{"compound": "the reaction Co(tmeda)Cl2(g) + 1/2 (CH3)3CNH2(g) → Co(s) + 5/6 tmeda(g) + 1/2 CH3C(CH2)NH2(g) + 7/12 C2H4(g) + 1/3 HCN(g) + 2 HCl(g)", "system": "tmeda: tetramethylethylenediamine", "method": "rev-vdW-DF2", "remark": "this method missed its lab check, putting depositions too far uphill", "reaction energy from total electronic energies [eV]": 2.40, "ΔG_rxn (200 °C, each gas at 1 bar) [eV]": 0.08, "ΔG_rxn (300 °C, each gas at 1 bar) [eV]": -0.32, "ΔG_rxn (400 °C, each gas at 1 bar) [eV]": -0.73}
{"compound": "reaction Ru(dmpd)2(g) + 7/9 O3(g) → Ru(s) + 11/6 Hdmpd(g) + 7/6 CO2(g)", "system": "Hdmpd: 2,4-dimethyl-1,3-pentadiene, dmpd: 2,4-dimethylpentadienyl", "method": "r²SCAN+rVV10//rev-vdW-DF2", "remark": "this method missed its lab check, putting depositions too far uphill", "reaction energy from total electronic energies [eV]": -6.89, "ΔG_rxn (200 °C, each gas at 1 bar) [eV]": -8.14, "ΔG_rxn (300 °C, each gas at 1 bar) [eV]": -8.41, "ΔG_rxn (400 °C, each gas at 1 bar) [eV]": -8.67}
{"compound": "reaction Sc(Me-amd)3(g) + 1/3 Si3H8(g) → ScSi(s) + 3 C2H4(g) + 6 HCN(g) + 35/6 H2(g)", "system": "Me-amd: N,N'-dimethylacetamidinate", "method": "RPBE//rev-vdW-DF2", "remark": "this method missed its lab check, putting depositions too far uphill", "reaction energy from total electronic energies [eV]": 11.87, "ΔG_rxn (200 °C, each gas at 1 bar) [eV]": 1.11, "ΔG_rxn (300 °C, each gas at 1 bar) [eV]": -0.78, "ΔG_rxn (400 °C, each gas at 1 bar) [eV]": -2.67}
{"compound": "the reaction MoH2Cp2(g) + 5 O2(g) → Mo(s) + 10 CO(g) + 6 H2(g)", "method": "rev-vdW-DF2", "remark": "this method missed its lab check, putting depositions too far uphill", "reaction energy from total electronic energies [eV]": -8.53, "ΔG_rxn (200 °C, each gas at 1 bar) [eV]": -16.91, "ΔG_rxn (300 °C, each gas at 1 bar) [eV]": -18.38, "ΔG_rxn (400 °C, each gas at 1 bar) [eV]": -19.85}